DFT results

## Rb$_{4}$SnO$_{4}$ (rubidium tin oxide) (space group P$\bar{1}$, #2), +2% uniaxial strain along [100]
MACE-MPA-0 (machine-learned potential) results
energy relative to the unstrained cell: 0.494 meV/atom
uniaxial stress, positive in tension: 0.258 GPa

## Ru2GeSi (space group P21), +0.5% biaxial strain in the (001) plane
GGA-PBEsol results
energy relative to the unstrained cell: 0.573 meV/atom
mean in-plane stress, positive in tension: 1.353 GPa

## tellurium-I, +3.6% uniaxial strain along [0001]
LDA results
energy relative to the unstrained cell: 7.618 meV/atom
uniaxial stress, positive in tension: 2.255 GPa

## NbWMo$_{5}$ intermetallic (space group Fmm2, #42), +1.6% uniaxial strain along [001]
PET-OMAD-S (machine-learned potential) results
energy relative to the unstrained cell: 2.781 meV/atom
uniaxial stress, positive in tension: 3.507 GPa

## GeSi$_{3}$C$_{4}$ (space group Cm, #8), +3% shear strain between [001] and [010]
GGA-PBEsol results
energy relative to the unstrained cell: 5.591 meV/atom
shear stress: 5.500 GPa

## GeSi2N4 (space group Cc), +2% biaxial strain in the (001) plane
GFN1-xTB (tight binding) results
energy relative to the unstrained cell: 9.147 meV/atom
mean in-plane stress, positive in tension: 6.579 GPa

## HfZrTiN3 (space group Imm2), -1.6% biaxial strain in the (001) plane
PET-MAD-S 1.6 (machine-learned potential) results
energy relative to the unstrained cell: 8.201 meV/atom
mean in-plane stress, positive in tension: -7.502 GPa

## La$_{2}$NiZnO$_{6}$ (lanthanum nickel zinc oxide) (space group R$\bar{3}$, #148), +3% uniaxial strain along [0001], other dimensions held
LDA results
energy relative to the unstrained cell: 9.443 meV/atom
uniaxial stress, positive in tension: 8.765 GPa